Calculated properties

- a-In–Ga–Zn–O with cation ratio In:Ga:Zn = 2:1:3, Zn atom (bonded to 4 O; 3.18 Å from the defect) at an O vacancy (charge 0; the missing O was bonded to 2 In, 1 Ga and 1 Zn; nearest metals In at 2.3 Å, In at 2.4 Å, Zn at 2.5 Å, Ga at 3.0 Å and Zn at 3.2 Å): DFT-r2SCAN (remark: not checked against measurements; a learned potential made the glass; with the core hole its sign may differ) initial-state ΔBE(Zn 1s) vs. the Zn mean in the defect-free film 0.51 eV, initial-state Zn 1s core-level binding energy shift relative to the same atom in the defect-free structure 0.21 eV
- Al2O3 layer on the (0001) surface of GaN, O atom (bonded to 2 Al at 1.80 to 1.87 Å and 1 Ga at 1.84 Å; 2.9 Å from the defect's centre; 0.7 Å into the amorphous Al2O3 from the interface at the Ga face (0001) of GaN) at an O vacancy with added 2 H (charge 0; 0.7 Å into the amorphous Al2O3 from the interface at the Ga face (0001) of GaN) in a stack: HSE06 ΔSCF (remark: atoms' shifts narrowly missed their lab check; one small model of the interface; the glass has partly ordered) O 1s chemical shift relative to the same atom in the absence of the defect 0.06 eV
- ZB GaN containing 8.33% lithium and 16.7% hafnium (cation basis), stress-free, one quasi-random Ga36Hf8Li4N48 cell: DFT (LDA) (remark: not checked against measurements) cell parameter a 4.534 angstrom
- (101)-oriented alpha-cristobalite SiO2 with a silanol number of 4.9 OH/nm2 (all single silanols), reaction O-BBr2* + H2O → O-BBr(OH)* + HBr (co-reactant's ligand exchange; following O-H* + BBr3 → O-BBr2* + HBr; the grafted B is bonded to one O of the surface), 1.63 nm² cell: HSE06-D3(BJ)//r²SCAN+rVV10 with a CCSD(T) cluster correction (remark: r2SCAN+rVV10 missed its lab check on barriers) reaction barrier with respect to the adsorbed initial state 0.63 eV, ΔETS (vs. separated reactants) -0.44 eV, reverse activation barrier Ea,r with respect to the adsorbed products 0.47 eV, largest energy rise from any state to any later state along the reaction coordinate, including product desorption 0.63 eV
- bare (111)-oriented copper surface, In atom (bonded to 3 Cu of the surface) of reacted InI3 (split into In (on Cu) and 3 × I (on Cu)), coverage 1.14 per nm²: r²SCAN ΔSCF on r²SCAN+rVV10 geometries (remark: not checked against measurements; other products may be lower) shift in In 3d5/2 core ionisation energy (binding energy plus adsorbate-free surface work function) relative to indium attached to 3 I in InI3 gas -3.45 eV, initial-state In 3d5/2 binding energy shift (vs. In bound to 3 I in gaseous InI3, work function of the adsorbate-free surface added) -0.97 eV, final-state (FS) term of the In 3d5/2 CLS (ref. In bound to 3 I in InI3 gas, adsorbate-free surface WF added) -2.48 eV
- nickel monoaluminide (NiAl) (#221), random distribution of Ti on the Al sublattice, 11.8 per 100 lattice sites, or 24% of the Al sites: DFT-PBEsol root-mean-square displacement of atoms from their ideal lattice positions 0.04 angstrom, maximum principal strain across cells, referenced to the volume-matched perfect crystal, with an uncertainty of up to 2 percentage points 0.2 %
- nitrogen on the oxygen site near the interface of a-Al2O3 on a-InGaZn4O7, 6.4 Å into the amorphous InGaZn4O7 from interface 1, at a site bonded to 1 Ga + 1 In + 2 Zn, Fermi level at the VBM of amorphous InGaZn4O7, against N2 molecules and O2 molecules: DFT-r2SCAN (remark: one site in one model; not checked against measurements) formation energy of the 0 charge state 4.54 eV, formation energy of the -1 charge state 4.80 eV
- amorphous In-Zn mixed oxide with a molar In-to-Zn ratio of 1:3, Zn atom (bonded to 4 O; 1.99 Å from the defect) at an O vacancy (charge +2; the missing O was bonded to 4 Zn; nearest metals Zn at 1.8 Å, Zn at 1.9 Å, Zn at 2.0 Å, Zn at 2.1 Å and Zn at 3.0 Å): DFT-r2SCAN (remark: not checked against measurements; a learned potential made the glass; without the cell's charged background, about 0.2 eV higher per unit of positive charge; with the core hole its sign may differ) initial-state ΔBE(Zn 1s) vs. the Zn mean in the defect-free film -0.10 eV, initial-state Zn 1s core-level binding energy shift relative to the same atom in the defect-free structure -0.03 eV
- In/Pd(111) (single adatom): transition-state theory on RPBE with PBEsol's prefactor (remark: the same calculation in r2SCAN+rVV10 missed its lab check on barriers; the slab's magnetism may be an artefact; only a scale, as the barrier is under 3 kT) per-path rate constant for hopping in the lowest-barrier direction at 100 °C 1.1e+11 s⁻¹, per-path rate constant for hopping in the lowest-barrier direction at 250 °C 2.3e+11 s⁻¹, per-path rate constant for hopping in the lowest-barrier direction at 400 °C 3.4e+11 s⁻¹
- gas-phase ligand exchange Pt(CH3)3Cp + GeH4 → PtH(CH3)2Cp + GeH3CH3: ωB97X-D3(BJ) r_Pt–H (new bond in product 1) 1.54 angstrom, Pt-H Mayer BO (bond formed, product 1) 0.86, Hirshfeld stockholder charge on the first product's platinum atom 0.42 e, distance between the newly bonded Ge and C atoms in the second product 1.95 angstrom, BO_Mayer(Ge–C) of the new bond in product 2 1.06, Hirshfeld charge on Ge in the second product 0.28 e
- the reaction MoBr2* → MoBr* + Br* on Si-terminated Mo5Si3(110): r²SCAN+rVV10//rev-vdW-DF2 (remark: the same calculation in rev-vdW-DF2 missed its lab check) intrinsic activation energy of the surface step, from the adsorbed reactant 1.46 eV
- O-doped BAs (F-43m, 3.12% of As sites substituted, 1.1×10²¹ cm⁻³), periodic array of neutral dopants, at the undoped r2SCAN lattice, site symmetry mm2, no spin-orbit coupling: HSE06 on r²SCAN geometries (remark: not checked against measurements; another form is close in energy, and other methods may prefer it) calculated centroid of the second-lowest majority-spin impurity band in the band gap, measured from the valence band maximum 1.21 eV, calculated lowest energy of the second-lowest majority-spin impurity band in the forbidden gap, measured from the valence-band maximum 1.06 eV, calculated E_max of the second-lowest majority-spin gap-state band above the VB edge 1.45 eV, filling of the second-lowest majority-spin impurity band in the gap 0.0 %, on-site O contribution to the second-lowest majority-channel impurity band in the forbidden gap 4 %, share of the second-lowest majority-spin intragap impurity band carried by the host atoms adjacent to the O dopant 53 %
- tungsten mononitride (WN) (#221), chlorine trapped by the nitrogen vacancy, Cl next to 4 W and 8 N: DFT-r2SCAN Bader charge on Cl -0.79 e, Bader atomic volume of chlorine 15.0 Å3
- amorphous InGaZnO4, O atom (bonded to 1 In, 1 Ga and 2 Zn; 3.34 Å from the defect) at interstitial H (charge +1; as a hydroxyl; nearest metals In at 2.5 Å, Zn at 2.5 Å, Zn at 2.5 Å, Ga at 2.8 Å and Zn at 3.1 Å): LAK on r²SCAN geometries (remark: such values missed their lab check; a learned potential made the glass) NQCC C_Q for ¹⁷O 2.58 MHz
- dissociation of adsorbed N2O into adsorbed NO and N on the Ir(111) surface precovered with 1.9 MeCp ligands per nm², 1.61 nm² cell: optB88-vdW//rev-vdW-DF2 (remark: the same calculation in rev-vdW-DF2 missed its lab check on clean surfaces' barriers; the barrier may be too high, as the path starts above the reactants' lowest state; the clean surface's cell may differ in width) transition-state destabilization relative to the clean surface, both energies referenced to the gas (positive = less stable) -0.04 eV
- orthorhombic Hf0.5Zr0.5O2(100)/amorphous SiO2 stack, Zr atom (bonded to 1 H at 2.00 Å and 6 O at 2.06 to 2.20 Å; bonded to the added H; 1.6 Å into the orthorhombic Hf0.5Zr0.5O2 from the interface) at an O vacancy with added 2 H (charge +2; at the interface) in a stack: r²SCAN ΔSCF on HSE06 geometries (remark: atoms' shifts narrowly missed their lab check; one small model of the interface; the alloy is an ordered stand-in) zirconium 3d binding-energy shift relative to the mean line inside defect-free orthorhombic Hf0.5Zr0.5O2 0.43 eV